Calculated properties

compound, symmetry, method, result, observed
monoclinic Mo2Zr2C3, C2/m, DFT-r2SCAN, mass per unit volume 7.40 g cm⁻³; energy relative to the most stable decomposition products 6 meV atom⁻¹; cohesive energy per atom 7.12 eV/atom; total density of states (TDOS) at E_F 0.43 per eV per atom, -
cubic In3Sb5O12, I-43m, DFT-r2SCAN, mass per unit volume 6.42 g cm⁻³; energy relative to the most stable decomposition products 6 meV atom⁻¹; cohesive energy per atom 4.27 eV/atom, -
monoclinic In2Sb2C4N2H16Se7, C2/c, r2SCAN+rVV10, mass per unit volume 3.62 g cm⁻³; energy relative to the most stable decomposition products 27 meV atom⁻¹; cohesive energy per atom 3.57 eV/atom, -
cubic potassium hexafluoromanganate, -, DFT-r2SCAN, mass per unit volume 3.07 g cm⁻³; energy relative to the most stable decomposition products -57 meV atom⁻¹; cohesive energy per atom 4.14 eV/atom, "density 2.891 g/cm³ (cubic, K2PtCl6 type, X-ray diffraction)"
tetragonal InHg2AgSe4, I-42m, r2SCAN+rVV10, mass per unit volume 6.89 g cm⁻³; energy relative to the most stable decomposition products 13 meV atom⁻¹; cohesive energy per atom 2.63 eV/atom, -
LiBi, Fm-3m, r2SCAN+rVV10, mass per unit volume 7.65 g cm⁻³; energy relative to the most stable decomposition products 356 meV atom⁻¹; cohesive energy per atom 2.15 eV/atom; total density of states (TDOS) at E_F 0.61 per eV per atom, "LiBi (tetragonal, P4/mmm): density 7.43 g/cm³ (X-ray)"
rhombohedral GeVO2, R-3m, DFT-r2SCAN, mass per unit volume 5.43 g cm⁻³; energy relative to the most stable decomposition products 184 meV atom⁻¹; cohesive energy per atom 5.38 eV/atom; total density of states (TDOS) at E_F 0.18 per eV per atom, -
tetragonal NbNa2RbO4, I-42m, DFT-r2SCAN, mass per unit volume 3.58 g cm⁻³; energy relative to the most stable decomposition products 23 meV atom⁻¹; cohesive energy per atom 4.97 eV/atom, -
rhombohedral Sm2H4Se, R-3m, HSE06+D3, mass per unit volume 7.09 g cm⁻³; energy relative to the most stable decomposition products -10 meV atom⁻¹, -
tetragonal AlFeMn, P4/nmm, r2SCAN+rVV10, mass per unit volume 5.76 g cm⁻³; energy relative to the most stable decomposition products 48 meV atom⁻¹; cohesive energy per atom 4.23 eV/atom; total density of states (TDOS) at E_F 0.55 per eV per atom, -
Ta3VO8, Cm, DFT-r2SCAN, mass per unit volume 7.64 g cm⁻³; energy relative to the most stable decomposition products 92 meV atom⁻¹; cohesive energy per atom 7.13 eV/atom; total density of states (TDOS) at E_F 0.07 per eV per atom, -
tetragonal Co4Fe5, I4/mmm, DFT-r2SCAN, mass per unit volume 8.29 g cm⁻³; energy relative to the most stable decomposition products 6 meV atom⁻¹; cohesive energy per atom 4.89 eV/atom; total density of states (TDOS) at E_F 0.33 per eV per atom, -
cubic GaTaRh2, Fm-3m, DFT-r2SCAN, mass per unit volume 12.73 g cm⁻³; energy relative to the most stable decomposition products 125 meV atom⁻¹; cohesive energy per atom 5.98 eV/atom; total density of states (TDOS) at E_F 0.92 per eV per atom, -
cubic PbMnRh2, Fm-3m, DFT-r2SCAN, mass per unit volume 12.07 g cm⁻³; energy relative to the most stable decomposition products 5 meV atom⁻¹; cohesive energy per atom 4.50 eV/atom; total density of states (TDOS) at E_F 0.32 per eV per atom, -
Cu3AsSe4, I-42m, DFT-r2SCAN, mass per unit volume 5.64 g cm⁻³; energy relative to the most stable decomposition products -8 meV atom⁻¹; cohesive energy per atom 3.28 eV/atom; total density of states (TDOS) at E_F 0.25 per eV per atom, density 5.61 g/cm³
wurtzite-stannite Cu2CdGeS4, Pmn21, r2SCAN+rVV10, mass per unit volume 4.68 g cm⁻³; energy relative to the most stable decomposition products -4 meV atom⁻¹; cohesive energy per atom 3.76 eV/atom, "density 4.6 g/cm³ (orthorhombic, from X-ray cell)"